Simulation summary

rhombohedral tin hafnium germanide SnHfGe2 (space group R3m, rhombohedral) | DFT (PBEsol) | density 8.199 g/cm³ | mean distance to the nearest neighbour 2.640 Å | lattice constant a 3.814 Å | lattice constant c 42.67 Å | mean distance from the Hf site to its 4 nearest neighbours 2.711 Å
BaNi2Al9 (space group P6/mmm) | DFT (PBE) | volume 18.1 Å³ per atom
trigonal PbGeSi2O8 (space group P3, trigonal) | revTPSS (remark: doubtful: it includes the strain energy of another functional's geometry) | formation energy -1.85 eV per atom
rhombohedral TlInGeCl3I3 (space group R3m, rhombohedral), -1% equibiaxial strain in (0001) | rev-vdW-DF2 | strain normal to the (0001) plane 0.545 %
TiTa (space group Cmmm) | r2SCAN meta-GGA (remark: doubtful: it includes the strain energy of another functional's geometry) | formation energy 0.08 eV per atom
InTe (indium(II) telluride), isolated sheet | DFT (PBE) | mean distance to the nearest neighbour 2.854 Å | height between the outermost atoms 5.595 Å | lattice constant a 4.382 Å | mean distance from the Te site to its 3 nearest neighbours 2.885 Å
tetragonal ruthenium vanadium oxide RuVO4 (space group P-42_1m, tetragonal) | r2SCAN meta-GGA | density of states within about 0.4 eV of the Fermi level 0.433 states/eV per atom
AuAlGa (space group F-43m) | MACE-MPA-0 (machine-learned potential) | shear modulus (Hill average) 26.74 GPa | Young's modulus (Hill average) 72.73 GPa | elastic constant C11 110.0 GPa | elastic constant C12 74.77 GPa | elastic constant C44 35.35 GPa | Poisson's ratio (Hill average) 0.360
tetragonal ordered Hf0.5Ti0.5O2 (space group I-4m2, tetragonal), +1.6% equibiaxial strain in (001) | DFT-LDA | lattice constant a 3.912 Å | lattice constant c 9.746 Å | density 6.466 g/cm³ | mean distance to the nearest neighbour 1.968 Å | shortest distance from O to its first shell of neighbours 1.942 Å | longest distance from O to its first shell of neighbours 2.104 Å; vs measured: unstrained Hf0.5Ti0.5O2 (Pbcn): density 7.21 g/cm³
trigonal hafnium niobium aluminum carbide HfNbAlC (space group P-3m1, trigonal), P-3m1 atomic arrangement with 17% mixed pairs | PET-MAD-S 1.6 (machine-learned potential) | bulk modulus 148 GPa
tetragonal potassium sodium chloride K2NaCl3 (space group I4/mmm, tetragonal), -3% equibiaxial strain in (001) | HSE06@PBE | calculated smallest direct gap 6.300 eV
B2NP (space group P3m1), -0.5% uniaxial strain along [1-100] | DFT-LDA | volume 8.5 Å³ per atom
rhombohedral CdPSe3 (space group R-3, rhombohedral), -2% equibiaxial strain in (0001) | DFT-LDA | calculated smallest direct gap 1.411 eV
Mg3CdO4 (space group C2/m) | MACE-MPA-0 (machine-learned potential) (remark: without LO-TO splitting) | highest zone-center phonon 528 cm⁻¹
tetragonal Dy-Co-In compound Dy12Co2In3 (space group I4/mmm, tetragonal) | DFT (PBE) | lattice constant a 9.599 Å | lattice constant c 10.06 Å
hexagonal molybdenum tantalum nitride MoTaN2 (space group P-6m2, hexagonal) | MACE-MPA-0 (machine-learned potential) | volume 10.6 Å³ per atom
monoclinic tantalum vanadium oxide Ta3VO10 (space group Pm, monoclinic), -0.8% equibiaxial strain in (001) | PET-OMat-S+D3(BJ) (machine-learned potential) | energy relative to the unstrained cell 1.831 meV/atom | mean in-plane stress, positive in tension -2.890 GPa
tetragonal ordered Cd0.2Hg0.8S (space group I-4m2, tetragonal) | SevenNet-0+D3(BJ) (machine-learned potential) | shear modulus (Hill average) 8.14 GPa | Young's modulus (Hill average) 23.27 GPa | elastic constant C11 70.39 GPa | elastic constant C12 41.48 GPa | elastic constant C13 51.91 GPa | elastic constant C33 58.87 GPa
HfTiSe4 (space group I-4m2) | r2SCAN meta-GGA (remark: doubtful) | density of states within about 0.2 eV of the Fermi level 0.113 states/eV per atom
cubic manganese rhodium oxide MnRh2O4 (space group Fd-3m, cubic) | DFT (PBEsol) | volume 11.1 Å³ per atom
orthorhombic NaLaTi2O6 (sodium lanthanum titanate) (space group Pmm2, orthorhombic), pressurized to 2.5 GPa | DFT (PBE) (remark: doubtful) | electron effective mass 0.57 electron masses
monoclinic AuP2SbSe6 (space group C2, monoclinic) | DFT-LDA (remark: doubtful) | electron effective mass 0.69 electron masses
orthorhombic ordered Ge0.5Si0.5O2 (space group Cmmm, orthorhombic), +1% strain applied along the [010] axis | r2SCAN0 (remark: doubtful: it includes the strain energy of another functional's geometry) | energy relative to the unstrained cell 4.618 meV/atom
tetragonal ordered Hf0.5Zr0.5C (space group P4/mmm, tetragonal) | rev-vdW-DF2 (remark: without LO-TO splitting) | highest zone-center phonon 592 cm⁻¹
GeTe (germanium(II) telluride), isolated sheet | PET-OMAD-S (machine-learned potential) | lowest optical phonon at the zone centre (negative if imaginary) 55.26 cm⁻¹
orthorhombic Li2GeO3 (lithium metagermanate) (space group Cmc2_1, orthorhombic), +1% equibiaxial strain in (010) | rigid-ion Morse (force field) (remark: without LO-TO splitting) | highest zone-center phonon 910 cm⁻¹
tetragonal lanthanum bismuth aluminum oxide LaBiAl2O6 (space group P4/mmm, tetragonal) | HSE06@PBE | calculated band gap 4.59 eV
Ga2GeSiO7 (space group Cm) | SevenNet-0+D3(BJ) (machine-learned potential) (remark: without LO-TO splitting) | highest zone-center phonon 1089 cm⁻¹
orthorhombic iron cobalt boride Fe3CoB4 (space group C222_1, orthorhombic) | DFT (PBEsol) | density of states within about 0.4 eV of the Fermi level 0.720 states/eV per atom | spin polarisation near the Fermi level -56.43 % | largest spin moment on one atom 1.430 μB | energy relative to the Imm2 order 10.40 meV/atom
V2CrTa3C6 (space group C2/m), +2.4% biaxial strain in the (100) plane, other dimensions held | DFT (PBEsol) | density of states within about 0.4 eV of the Fermi level 0.484 states/eV per atom | spin polarisation near the Fermi level 10.97 % | largest spin moment on one atom 1.684 μB | mean in-plane stress, positive in tension 16.45 GPa
cubic Ni-Ag compound NiAg (space group Pm-3m, cubic) | revPBE (remark: doubtful: it includes the strain energy of another functional's geometry) | energy relative to the Cmmm structure -9.22 meV/atom
trigonal TaWSSe3 (space group P3m1, trigonal), +0.75% equibiaxial strain in (0001) | r2SCAN+rVV10 | density of states within about 0.2 eV of the Fermi level 0.414 states/eV per atom